Simulation summary

- HfNbN2 (P-6m2): LDA stiffness matrix element C13 178.0 GPa, stiffness matrix element C33 644.1 GPa, stiffness matrix element C44 164.4 GPa, ν_H 0.260, isotropic aggregate V_P 7.037 km/s, polycrystalline transverse sound velocity 4.009 km/s
- Al3SbAs2 (I-4m2): LDA stiffness matrix element C13 51.05 GPa, stiffness matrix element C33 99.42 GPa, stiffness matrix element C44 47.27 GPa, ν_H 0.269, hardness (Vickers, empirical estimate) 5.580 GPa, isotropic aggregate V_P 5.386 km/s